First-principles data

Formula; Space group; Theory; Result
Ba2Zn2SnSi; P-6m2; r2SCAN; "principal component of the electric field gradient at the barium site -3.97 ×10²¹ V/m²; asymmetry parameter of the electric field gradient at Ba 0.00; magnitude of the Ba quadrupole coupling constant 22.7 MHz; highest-frequency Ba NQR line 11.3 MHz; principal component of the electric field gradient at the tin site -3.93 ×10²¹ V/m²; asymmetry parameter of the electric field gradient at Sn 0.00"
BaB2C2; #140; r2SCAN; "principal component of the electric field gradient at the barium site -18.7 ×10²¹ V/m²; asymmetry parameter of the electric field gradient at Ba 0.00; magnitude of the Ba quadrupole coupling constant 107 MHz; highest-frequency Ba NQR line 53.3 MHz; principal component of the electric field gradient at the boron site 2.70 ×10²¹ V/m²; asymmetry parameter of the electric field gradient at B 0.13"